Computed values

Calculations on PbCd5Te6 (R3) with DFT-r2SCAN yield an electron effective mass of 0.15 mₑ. Calculations on Hf2Sn2Se5S3 (Cm) with HSE06+D3(BJ) (remark: doubtful) yield an electron effective mass of 0.49 mₑ. Calculations on Ga4B3As7 (R3m) with DFT (LDA) (remark: doubtful: the gap is so narrow that the bands may be inverted) yield an electron effective mass of 0.11 mₑ. Calculations on K2Mg3SnP4 (C222) with DFT-r2SCAN (remark: doubtful) yield an electron effective mass of 0.35 mₑ. Calculations on BeAl2SiN4 (I-42m) with DFT (LDA) yield an electron effective mass of 0.37 mₑ. Calculations on TaSbO5 (P4/nmm) with vdW-DF2 yield an electron effective mass of 0.43 mₑ. With r2SCAN+rVV10, we obtain for GeC2O4 (C2/c) (remark: doubtful) an electron effective mass of 3.83 mₑ. With AK13, we obtain for ZnAlSbTe (R3m) an electron effective mass of 0.21 mₑ. With r2SCAN+D3(BJ), we obtain for AgN2Te (P-1) an electron effective mass of 0.80 mₑ. Calculations on Ga2AlBN4 (R3m) with DFT-PBEsol (remark: doubtful) yield an electron effective mass of 0.40 mₑ. With DFT (LDA), we obtain for LiAlTe2 (I4/mcm) an electron effective mass of 0.28 mₑ. Calculations on BaBiAsB2O7 (R3) with DFT (LDA) yield an electron effective mass of 0.71 mₑ. Calculations on MgGeTe2 (R-3m) with WC (remark: doubtful) yield an electron effective mass of 0.19 mₑ. With DFT-PBEsol, we obtain for In2GaAl2P5 (I-4m2) (remark: doubtful) an electron effective mass of 0.26 mₑ. Calculations on Rb3Sc2AlSb3H3 (R3) with r2SCAN+D3(BJ)-ATM (remark: doubtful) yield an electron effective mass of 1.21 mₑ. With DFT-PBEsol, we obtain for ScGa2AlN4 (I-4) an electron effective mass of 0.39 mₑ.